First-principles data

## the reaction CH3C(O)CHCCH* → CH3CCHCCH* + O* on Mo(321)
rev-vdW-DF2 results
remark: this method missed its lab check
activation barrier relative to the adsorbed reactant: 0.25 eV

## cyclo[CH(CH$_{2}$CH$_{3}$)CH$_{2}$CH$_{2}$CH$_{2}$CH$_{2}$]* → cyclo[C(CH$_{2}$CH$_{3}$)CH$_{2}$CH$_{2}$CH$_{2}$CH$_{2}$]* + H* on Ru(0001)
rev-vdW-DF2 results
remark: this method missed its lab check
activation barrier relative to the adsorbed reactant: 0.84 eV
saddle-point energy with respect to the gaseous reactant: -0.01 eV

## splitting of adsorbed H$_{2}$ into 2 hydrogen adatoms on the (111) surface of rhodium precovered with 2.5 ethylcyclopentadienyl ligands per square nanometer, 1.57 nm² cell
rev-vdW-DF2 results
remark: this method missed its lab check on clean surfaces' barriers; an adsorbed state may be short-lived; it may split as it lands
activation barrier relative to the adsorbed reactant: 0.01 eV

## HF* → F* + H* on hexagonal MoSi$_{2}$(10-11) (Si-terminated)
RPBE//rev-vdW-DF2 results
activation barrier relative to the adsorbed reactant: 0.52 eV
saddle-point energy with respect to the gaseous reactant: 0.45 eV